bare TiN(100), surface Ti atom (bonded to H and 5 N; 0.1 Å below the adsorbate-free surface's top heavy atom; one of 2 alike) beside intact adsorbed SiH3(NiPr2), coverage 0.86 per nm² by r²SCAN on r²SCAN+rVV10 geometries -> net Bader charge of the titanium atom in the ground state 1.82 e, final-state Bader charge of Ti, including the core-hole charge 1.44 e
copper dialuminide (I4/mcm), interstitial F paired with Ti substituting for Al, θ phase structure, 96-site supercell, 1.90 Å apart, sharing no host neighbours, F beside 1 Al by r²SCAN (remark: leaves out electrons at density maxima between the atoms) -> Bader charge on Ti 1.33 e, Bader charge on F -0.92 e
isolated Ti atom on suspended defect-free single-layer 2H-WSe2, strained 6% biaxially in tension, where it lands by r²SCAN+rVV10 -> Bader charge on the Ti atom 1.19 e, r_min(Ti–Se) 2.56 Å, r_min(Ti–W) 2.97 Å
interstitial Ti in amorphous Ta4N5, relaxed from the largest voids, mean over sites by r²SCAN (remark: a learned potential made the glass) -> Bader partial charge of titanium at the transition state of the lowest-activation-energy hop 1.70 e, Ti Bader volume in the transition state for the lowest-barrier migration hop 9.5 Å^3, on-site magnetic moment of titanium at the saddle point of the lowest-activation-energy hop 0.1 μB, first-neighbor distance of Ti at the saddle of the hop with the lowest activation energy 1.89 Å
single Ti adatom on free-standing monolayer h-BN with one B monovacancy under 2% biaxial tensile strain, where it lands by r²SCAN+rVV10 -> Bader charge on the Ti atom 1.58 e, Hirshfeld atomic spin moment, Ti 0.95 μB, total magnetization 1 μB, r_min(Ti–N) 1.86 Å
indium phosphide (F-43m), Ti_In at the (111) CTB, a rotation twin, charge +1 by r²SCAN (VASP) -> Q_Bader(Ti), site nearest the fault plane 1.6 e, closest titanium–phosphorus contact at the position nearest the plane of the fault 2.410 Å, off-center displacement of Ti at the site closest to the fault plane 0.01 Å, titanium Bader net charge away from the fault (bulk-like site) 1.6 e, shortest nearest-neighbour distance d(Ti–P) at a site remote from the fault 2.419 Å, distance of the Ti atom from its ideal site in the bulk-like region far from the fault 0.00 Å
TiN(111)/Hf0.5Zr0.5O2 (orthorhombic)/TiN(111) + 5.6 O/nm², Ti atom (bonded to 3 N at 2.06 to 2.08 Å and 3 O at 2.12 to 2.33 Å; in the electrode's outer plane that the polarization points away from) in a stack by r²SCAN (remark: one small model of the interface; the oxide has a head-to-head domain wall) -> ground-state net Bader charge on the titanium atom 1.81 e
clean C54 TiSi2(001) surface, surface Ti atom (bonded to 8 Si, and to In of the adsorbate; 0.1 Å below the adsorbate-free surface's top heavy atom) beside reacted InMe3 (split into C2H6In (on Si and Ti) and CH3 (on Si)), coverage 0.64 per nm² by r²SCAN on r²SCAN+rVV10 geometries (remark: the thin slab distorts; the surface is metastable, as it has a lower form; other products may be lower) -> net Bader charge of the titanium atom in the ground state 1.21 e, final-state Bader charge of Ti, including the core-hole charge 0.80 e